First-principles data

| Crystal | Symmetry | Method | Formation energy from the elements [eV atom⁻¹] |
|---|---|---|---|
| CoCu2Al3 | Fmm2 | SevenNet-l3i5 (machine-learned potential) | -0.2 |
| Be3MnAu3Cd | R3 | PBEsol | 0.0 |